monoclinic HfO2(010) slab, 10.4 Å slab; SevenNet-l3i5 (machine-learned potential); surface energy per unit area 2.20 J/m^2
alpha-Ti(10-10) slab, 15.1 Å slab; MEAM (force field); surface energy per unit area 2.31 J/m^2; vs expt.: Ti (P63/mmc): mean surface energy = 1.7 J/m²
AlGaInP3(010) slab (#44), 4.0 Å slab; r2SCAN+rVV10 (remark: doubtful: it includes the strain energy of another functional's geometry); surface energy per unit area 0.81 J/m^2
BiMn(10-10) slab (#194), 7.3 Å slab; PET-OMat-S (machine-learned potential); surface energy per unit area 0.63 J/m^2
Ni3PtFe2(110) slab (#123), 7.3 Å slab; GGA-PBEsol; surface energy per unit area 2.41 J/m^2
wurtzite CdS(10-10) slab, 7.3 Å slab; revPBE (remark: doubtful: it includes the strain energy of another functional's geometry); surface energy per unit area 0.32 J/m^2
FeLaSi(100) slab (#129), 10.1 Å slab; GGA-PBEsol (remark: doubtful); surface energy per unit area 1.56 J/m^2
FeCo(001) slab (#74), 16.1 Å slab; GGA-PBE; surface energy per unit area 2.25 J/m^2